Computed values

| formula | space group | functional | result |
|---|---|---|---|
| CaLa<sub>2</sub>I<sub>6</sub> | C2/m, No. 12 | r²SCAN+rVV10 | nearest neighbours (Ca–I) 3.11 Å; nearest neighbours (La–I) 3.26 Å |
| CeU<sub>4</sub>O<sub>10</sub> | I4/mmm, No. 139 | r²SCAN+U | nearest neighbours (U–O) 2.32 Å; nearest neighbours (Ce–O) 2.40 Å |
| Cs<sub>2</sub>LiPuBr<sub>6</sub> | P-3m1, No. 164 | r²SCAN+rVV10 | nearest neighbours (Li–Br) 2.75 Å; nearest neighbours (Pu–Br) 2.85 Å; nearest neighbours (Cs–Br) 3.84 Å |
| Ba<sub>6</sub>Pt<sub>2</sub>PI<sub>3</sub> | C2/m, No. 12 | r²SCAN+rVV10 | nearest neighbours (Ba–Pt) 3.14 Å; nearest neighbours (Ba–P) 3.17 Å; nearest neighbours (Ba–I) 3.64 Å |
| TaMnGaC | P6<sub>3</sub>mc, No. 186 | r2SCAN meta-GGA | nearest neighbours (Mn–C) 2.09 Å; nearest neighbours (Ta–C) 2.14 Å; nearest neighbours (Mn–Ga) 2.65 Å |
| C<sub>6</sub>H<sub>6</sub>BNO<sub>4</sub> | P2<sub>1</sub>/c, No. 14 | r²SCAN+rVV10 | nearest neighbours (H–O) 0.97 Å; nearest neighbours (C–H) 1.08 Å; nearest neighbours (O–N) 1.22 Å; nearest neighbours (B–O) 1.35 Å; nearest neighbours (C–C) 1.39 Å |
| Nd<sub>3</sub>Co<sub>3</sub>Ga | Cmcm, No. 63 | r2SCAN meta-GGA | nearest neighbours (Co–Co) 2.31 Å; nearest neighbours (Co–Ga) 2.50 Å; nearest neighbours (Nd–Co) 2.87 Å |
| TiPd<sub>6</sub>Cu | P4/mmm, No. 123 | r2SCAN meta-GGA | nearest neighbours (Pd–Cu) 2.73 Å; nearest neighbours (Pd–Pd) 2.73 Å; nearest neighbours (Ti–Pd) 2.73 Å |
| Cu<sub>5</sub>Ge<sub>2</sub> | Cmcm, No. 63 | r2SCAN meta-GGA | nearest neighbours (Cu–Ge) 2.41 Å; nearest neighbours (Cu–Cu) 2.54 Å |
| half-Heusler TaRuSb | - | r2SCAN meta-GGA | nearest neighbours (Ru–Sb) 2.66 Å; nearest neighbours (Ta–Ru) 2.66 Å |
| FrRbTe | Pnma, No. 62 | r²SCAN+rVV10 | nearest neighbours (Rb–Te) 3.59 Å; nearest neighbours (Fr–Te) 3.91 Å |
| Mg<sub>3</sub>PtAg<sub>2</sub> | P-3m1, No. 164 | r2SCAN meta-GGA | nearest neighbours (Mg–Ag) 2.73 Å; nearest neighbours (Mg–Pt) 2.75 Å |